{"formula": "monoclinic HfO₂", "sg": "P2₁/c, No. 14", "case": "complex of substitutional In on the Hf site and substitutional F on the O site, charge -1, spin 1/2, on the O site with 3 Hf at a mean 2.08 Å, about C1 symmetry, nucleus: In with 6 O at 2.16 to 2.41 Å and 1 F at 2.28 Å, part of the defect and with the most spin", "xc": "PBEsol on HSE06 geometries", "remark": "this charge is never the stable one", "Voronoi spin population of the atom [electrons]": 0.345}
{"formula": "4H-SiC", "sg": "P6₃mc, No. 186", "case": "complex of substitutional S on the C site and substitutional S on the C site, 4H polytype, charge +1, spin 1/2, on the hexagonal site of C and the quasi-cubic site of C, about Cs symmetry, nucleus: Si with 4 C at 1.88 to 1.89 Å, 2.73 Å from the atom with the most spin, mean of 2 alike", "xc": "r²SCAN on HSE06 geometries", "Voronoi spin population of the atom [electrons]": 0.053}